- HfVN2 (space group P4/mmm), spins ferromagnetic: DFT (r2SCAN) (remark: doubtful) ΔHf -1.6 eV per atom
- monoclinic SnGe₃S₄ (space group C2/m): DFT (PBE) (remark: doubtful: it includes the strain energy of another functional's geometry) ΔHf -0.2 eV per atom
- rhombohedral Al₂PAs (space group R3m): DFT (PBE) ΔHf -0.6 eV per atom
- trigonal Au₇Ag₃Sn₂Bi₃ (space group P3m1): rev-vdW-DF2 (remark: doubtful: it includes the strain energy of another functional's geometry) ΔHf 0.0 eV per atom
- orthorhombic Sr₂SbNbO₆ (space group Amm2): MACE-MPA-0 (machine-learned potential) ΔHf -2.6 eV per atom
- cubic Ca₆BiSiN₂ (space group Fm3̄m): MACE-MPA-0 (machine-learned potential) ΔHf -0.8 eV per atom
- Ni2GeSi (space group P21/m): DFT (PBE) ΔHf -0.4 eV per atom
- monoclinic CdMnS₂ (space group Cm): DFT (PBE) (remark: doubtful: it includes the strain energy of another functional's geometry) ΔHf -0.6 eV per atom
- orthorhombic Ag₂AuSn (space group Pmm2): MACE-MPA-0 (machine-learned potential) ΔHf -0.1 eV per atom
- Mg2Pb (space group Fm-3m): PET-OMat-S (machine-learned potential) ΔHf 0.0 eV per atom; vs experiment: formation enthalpy -12.5 kcal/mol (298 K)
- HfMoSe₂Te₂, two-dimensional crystal: SevenNet-l3i5 (machine-learned potential) ΔHf -0.6 eV per atom
- PbSi5N8 (space group Pm): DFT (PBEsol) (remark: doubtful: it includes the strain energy of another functional's geometry) ΔHf -0.7 eV per atom
- L11 silver antimony telluride: DFT (PBEsol) ΔHf -0.1 eV per atom; vs experiment: AgSbTe2 (Fm-3m): formation enthalpy -44.5 kJ/mol (298 K, EMF)
- Li2BeCrO4 (space group C2221): PBE+U ΔHf -2.4 eV per atom
- hexagonal CoMnP (space group P6̄2m), initialized in the P6̄2m phase: DFT (PBE) (remark: doubtful: it includes the strain energy of another functional's geometry) ΔHf -0.6 eV per atom
- SnHgSTe (space group R3m): DFT-LDA ΔHf -0.1 eV per atom